| crystal | space group | system | functional | remark | result |
|---|---|---|---|---|---|
| CoSi2 | #225 | oxygen trapped by the cobalt vacancy | PBEsol on rescaled r2SCAN geometries | not checked against measurements | log₁₀(N_vac/N_host) for a trapped O fraction of 0.5 at T = 100 °C -15.5; log₁₀(N_vac/N_host) for a trapped O fraction of 0.5 at T = 400 °C -8.6; log₁₀(N_vac/N_host) for a trapped O fraction of 0.5 at T = 800 °C -5.3 |
| CH3 on the (0001) surface of ruthenium precovered with 9.8 CO species per nm² | - | surface cell area 1.02 nm² | rev-vdW-DF2 | - | smallest bond length between C of the adsorbate and Ru of the surface 2.33 Å; adsorbate C–H bond length 1.11 Å |
| (-111) surface of monoclinic HfO2, hydroxylated with 2.3 terminal and 2.3 bridging OH plus 2.3 H2O per nm² | - | reaction O-H* + WF6 → O-WF5* + HF (first ligand exchange), 1.31 nm² supercell | rev-vdW-DF2//r2SCAN+rVV10 | not checked against measurements; other bonds change too | overall reaction energy ΔE (isolated reactants → isolated products) -0.88 eV |
| clean Mo(110) surface | - | band of the C-H stretch of CH3 bonded to N (the higher in wavenumber of 2 such; 2 modes per cell) at the reacting site before the step NMe2* → MeN=CH2* + H* (earlier: NMe2 is adsorbed alone), cell area 1.1 nm² | rev-vdW-DF2 | not checked against measurements | IR intensity per cell from the dynamic dipole normal to the surface 60 km/mol |
| SiH2(NHtBu)2 adsorbed on hydroxylated bixbyite In2O3(111), with 3.4 bridging OH per nm² | - | adsorbed without dissociation, 0.56/nm² | ωB97M-V//r2SCAN+rVV10 | not checked against measurements; at best metastable, as a reacted form is lower in r2SCAN+rVV10 | adsorption energy, negative when adsorption is favourable -1.94 eV |
| substitutional Mo on the Al site at the Σ5(210)[001] symmetric tilt grain boundary of CsCl-type RuAl | - | solute coverage of 0.84 nm⁻² | PBEsol | not checked against measurements; the solute's site lies off the boundary plane | segregation energy at the most favourable site relative to the corresponding bulk RuAl site, negative if bound -0.10 eV |
| α-cristobalite SiO2(101) with an F coverage of 4.9 nm⁻² | - | ligand transfer F* + Al(C2H5)3 → C2H5* + AlF(C2H5)2, which hands C2H5 to a top Si atom (originally bonded to 3 O and 1 F), 1.63 nm² surface cell | ωB97M-V//r2SCAN+rVV10 | not checked against measurements | binding energy of the reactant on the surface before reaction (negative if bound) -0.70 eV; overall reaction energy, separated reactants to separated products -0.87 eV; E(adsorbed products) − E(separated reactants) -1.46 eV; E_des(product) 0.59 eV |
| hexagonal La2O3 | - | barium incorporated on the lanthanum sublattice (BaLa) | HSE06 | - | dNN(Ba–O) at q = +2 2.50 Å; Δr(Ba) from the lattice site, q = +2 0.21 Å; dNN(Ba–O) at q = +1 2.52 Å; Δr(Ba) from the lattice site, q = +1 0.21 Å; dNN(Ba–O) at q = -1 2.54 Å; Δr(Ba) from the lattice site, q = -1 0.09 Å |
| Ni adatom on Ni/Si-terminated δ-Ni2Si(011) | - | unreconstructed surface, lowest-energy termination | PBEsol | the same calculation in r2SCAN missed its lab check on pure metals' adatoms; a lower path may exist; may depend on the cell's size; this ideal face wouldn't be stable in equilibrium | activation energy for migration across [100] 1.15 eV |
| a-In-Zn-O (cation ratio In:Zn = 1:3) | - | O atom (bonded to 1 In and 3 Zn; 3.09 Å from the defect) at an O vacancy (charge 0; the missing O was bonded to 4 Zn; nearest metals Zn at 1.6 Å, Zn at 1.8 Å, Zn at 1.9 Å, Zn at 2.1 Å and Zn at 3.5 Å) | r2SCAN | such values missed their lab check; a learned potential made the glass | ¹⁷O quadrupolar coupling constant C_Q 2.23 MHz; electric field gradient asymmetry parameter 0.83 |
| wurtzite-phase Al0.67Sc0.33N(0001) layer between two molybdenum (110) contacts held at the same potential | - | 8 cation planes thick, ordered alloy with zigzag chains of the rarer cation, bcc Mo strained to fit the film, abrupt single-domain model, with Hf in place of all the outermost cations at its top interface, polarized away from the top interface, at the interface that the polarization points toward | r2SCAN+rVV10 | not checked against measurements | N_contacts/A for Al(film)–Mo(electrode) 19.3 per nm²; minimum Al(film)–Mo(electrode) interatomic distance d_min 2.74 Å; average Al(film)–Mo(electrode) bond length 3.00 Å; N_contacts/A for Sc(film)–Mo(electrode) 15.7 per nm²; minimum Sc(film)–Mo(electrode) interatomic distance d_min 2.78 Å; average Sc(film)–Mo(electrode) bond length 3.43 Å |
| the reaction Rh(CH2CHCH2)(CO)* → Rh(CH2CHCH2)* + CO* on Si-terminated MnP-type RhSi(011) (axes b < a < c) precovered with 15.2 Si per nm² | - | 1.58 nm² cell | RPBE//rev-vdW-DF2 | this method puts whole depositions too far uphill; the surface itself rearranges | ΔE_rxn (species adsorbed separately) 0.30 eV |
| m-ZrO2 | - | complex of titanium incorporated on the zirconium sublattice and an oxygen self-interstitial (Ti_Zr–O_i), charge state 0 | r2SCAN | such values missed their lab check | O 1s EB(defective) − EB(pristine) in the initial-state picture for an atom 2.9 Å from the defect centre -0.23 eV; O 1s EB(defective) − EB(pristine) in the initial-state picture for an atom 3.1 Å from the defect centre 0.23 eV; O 1s EB(defective) − EB(pristine) in the initial-state picture for an atom 3.2 Å from the defect centre -0.07 eV; O 1s EB(defective) − EB(pristine) in the initial-state picture for an atom 3.4 Å from the defect centre 0.18 eV; O 1s EB(defective) − EB(pristine) in the initial-state picture for an atom 3.5 Å from the defect centre -0.04 eV; O 1s EB(defective) − EB(pristine) in the initial-state picture for an atom 3.8 Å from the defect centre 0.00 eV |
| O_i near the a-Al2O3/a-In3GaZn2O8 interface | - | 2.6 Å from interface 2 on the a-In3GaZn2O8 side, q = +1: 1 O + 1 Zn neighbours, q = -2: 1 Ga + 1 In + 1 Zn neighbours | HSE06 | one site in one model; a metastable level; the glass itself may hold the carrier; its depth differs with its charge; this method missed its lab check | (0/-1) charge transition level above the a-In3GaZn2O8 VBM 1.48 eV; conduction band minimum of amorphous In3GaZn2O8 minus the (0/-1) charge transition level 0.78 eV; (0/-1) charge transition level above the a-Al2O3 VBM 1.97 eV; conduction band minimum of amorphous Al2O3 minus the (0/-1) charge transition level 3.47 eV |
| amorphous oxide with a metal composition of In:Ga:Zn = 1:2:1 | - | Zn atom (bonded to 4 O; 3.73 Å from the defect) at an O vacancy (charge 0; the missing O was bonded to 1 In and 2 Ga; nearest metals Ga at 1.5 Å, Ga at 1.8 Å, In at 2.9 Å, In at 2.9 Å and Zn at 3.2 Å) | HSE06 on r2SCAN geometries | such values missed their lab check; a learned potential made the glass | ⁶⁷Zn NQCC (C_Q) 25.7 MHz |
| a-In-Zn-O (cation ratio In:Zn = 2:1) | - | O atom (bonded to 3 In; 2.76 Å from the defect) at interstitial H (charge -1; as H on metal; nearest metals Zn at 1.7 Å, In at 2.1 Å, In at 3.0 Å, Zn at 3.3 Å and In at 3.9 Å) | r2SCAN | not checked against measurements; a learned potential made the glass; usually not the lowest form at this charge; without the cell's charged background, about 0.2 eV higher per unit of positive charge; with the core hole its sign may differ | initial-state chemical shift of the O 1s binding energy from its mean in the defect-free film -0.46 eV; initial-state oxygen 1s core-electron binding energy minus that of the same atom without the defect -0.26 eV |
| the reaction Ir(cod)(Cp)* + O* → Ir(Cp)* + cyclo[CH(O)CH2CH2CHCHCH2CH2CH]* on Ir(100) | - | cod: 1,5-cyclooctadiene | optB88-vdW//rev-vdW-DF2 | this method puts whole depositions too far uphill | ΔE_rxn (species adsorbed separately) -2.72 eV |
| aqueous cleavage of the Si-Si bond of SiF3-SiH2PH2 (a cluster model of phosphorus-doped silicon) by F⁻ | - | 3 extra explicit H2O, [etchant] = 1 M, associative alternative to the lowest pathway found | ωB97M-V/C-PCM//B3LYP-D4 | this method missed its lab check; rough, as a constrained structure stands in for a saddle | Δ‡G at 25 °C (greatest increase from the reactants or any preceding local minimum) 68.4 kJ mol⁻¹ |
| α-AlF3 (11-20) | - | reaction Al(py)2* + 3 F* → Al vacancy + AlF3(py)2(g) (py = pyridine) at a top Al atom (originally bonded to 5 F), 1.39 nm² surface cell | rev-vdW-DF2//r2SCAN+rVV10 | not checked against measurements; a state may be metastable | energy change on desorption of the etch product 4.13 eV |
| ordered Hf0.5Zr0.5O2 | #7 | complex of gallium incorporated on the hafnium sublattice and nitrogen incorporated on the oxygen sublattice (GaHf–NO), polar orthorhombic phase, Hf and Zr in alternate (001) planes, charge +3, at a 3-fold site of O, C1 symmetry, local vibrational mode: the 2nd highest of 2 found about its light atoms, an asymmetric O-N-O stretch | RPBE at r2SCAN's lattice | its lab check passed, but had no case like this; further local modes may be missing | harmonic vibrational frequency 948 cm-1 |
| amorphous Ga-Zn oxide (Ga:Zn = 1:1) | - | Zn atom (bonded to 4 O; 3.80 Å from the defect) at interstitial H (charge -1; as H on metal; nearest metals Zn at 1.6 Å, Zn at 1.8 Å, Ga at 3.1 Å, Ga at 3.2 Å and Zn at 3.3 Å) | HSE06 on r2SCAN geometries | such values missed their lab check; a learned potential made the glass; usually not the lowest form at this charge | ⁶⁷Zn NQCC (C_Q) 22.2 MHz |
| Ge-I | - | substitutional tungsten dopant (WGe), M_tot = 2 μ_B at q = 0, M_tot = 1 μ_B at q = -1 | HSE06 | the spin is unsure; from an extrapolated curve; such barriers missed their lab check, and real ones can be far lower | classical barrier for electron capture at charge state 0 (configuration-coordinate diagram) 0.00 eV |
| AbA BcB-stacked Janus bilayer WSSe (Se-W-S/S-W-Se) | - | biaxially strained by +2%, stacking written from the bottom layer up, anion sites capitalized | LDA | not checked against measurements | vacuum-aligned VBM (upper-side vacuum) -4.620 eV; EC − E_vac,top -3.924 eV |
| gas-phase dissociation GaCl2(iPr-amd)⁻ → GaCl2⁻ + iPr-amd | - | iPr-amd: N,N'-diisopropylacetamidinato | ωB97M-V//ωB97X-D3(BJ) | not checked against measurements | E_diss at 0 K 1.46 eV |
| zirconium at the coherent interface between copper (111) and bilayer hexagonal BN | - | one solute per 0.66 nm² of interface, lattice-matched at 1:1 surface cells with a 0° twist, mismatch strain of 0.7% and 0.7% taken up by BN | r2SCAN+rVV10 | not checked against measurements; an idealized interface, with no sites tried inside the BN; includes a transfer of charge that parted faces wouldn't have | free-surface segregation energy of a solute from a substitutional site in bulk Cu to the BN fracture surface (negative if bound) 4.29 eV |
| beta-Si3N4 | P63/m | C on Si's site next to a vacancy of N, on the N site with 3 Si neighbours at a mean 1.74 Å, net spin 0 μB at charge -1 and 1 μB at charge -2, in a metastable form at charge -1 | r2SCAN + one-dimensional multiphonon theory with HSE06 coupling | depends on where the coupling is taken; such values missed their lab check badly, and real capture can be far faster | electron capture cross-section σn at 300 K via direct multiphonon emission, defect charge q = -1 before capture 3e-20 cm² |
| w-AlN | - | complex of sulfur incorporated on the nitrogen sublattice and zirconium incorporated on the aluminum sublattice (SN–ZrAl), charge -1, spin 1/2, about C1 symmetry, nucleus: Zr with 4 N at 2.13 to 2.50 Å and 1 S at 2.42 Å, part of the defect and with the most spin | DD-PBE0 on HSE06 geometries | hardly checked against measurements for such a metal; the ground state is unsure; much of the isotropic part may be the PAW potential's error; the isotropic part is numerically unsure by about 3 MHz; the orbital term is left out, and may be large; the isotropic part lacks core polarization | isotropic ⁹¹Zr HFCC 73.1 MHz |
| NbSi2 | #180 | vacancy-mediated migration of rhodium, substitutional on the Nb site, paired with V_Nb | RPBE on r2SCAN geometries | not checked against measurements | solute–vacancy binding energy (positive = attractive) 0.30 eV |
| amorphous In-Ga oxide (In:Ga = 1:1) | - | Ga atom (bonded to 5 O; 3.89 Å from the defect) at interstitial H (charge +1; as a hydroxyl; nearest metals Ga at 2.4 Å, Ga at 2.5 Å, In at 2.6 Å, In at 2.6 Å and In at 2.7 Å) | r2SCAN | not checked against measurements; a learned potential made the glass; without the cell's charged background, about 0.2 eV higher per unit of positive charge; with the core hole its sign may differ | initial-state chemical shift of the Ga 1s binding energy from its mean in the defect-free film 0.13 eV; initial-state gallium 1s core-electron binding energy minus that of the same atom without the defect -0.01 eV |
| Cu(100) clean surface | - | reaction WCl5 → WCl4* + Cl* (dissociative adsorption), 1.01 nm² surface cell | r2SCAN+rVV10 | - | Bader net atomic charge on the reacting Cu atom, transition state 0.12 e; Bader net atomic charge on the reacting W atom, transition state 1.54 e; Bader net atomic charge on the reacting Cl atom, transition state -0.56 e |
| pre-reactive complex for the protonolysis reaction W(CH3)4(NH2)2 + NH3 → W(CH3)3(NH2)3 + CH4 in the gas phase | - | total electron spin 0 | r2SCAN-D4//ωB97X-D3(BJ) | not checked against measurements | relative enthalpy at 298 K (vs. separated reactants) -36.8 kJ mol⁻¹ |
| pristine In0.5Ga0.5As(110) | - | surface Ga atom (bonded to 3 As, and to O of the adsorbate; 0.5 Å below the adsorbate-free surface's top heavy atom) beside intact adsorbed O3, surface coverage 0.69 nm⁻² | r2SCAN+rVV10 | the alloy is an ordered stand-in; at best metastable, as a reacted form is lower | min. Ga-As bond distance 2.47 Å; maximum Ga–As bond length 2.49 Å; bond length between surface Ga and adsorbate O 1.91 Å |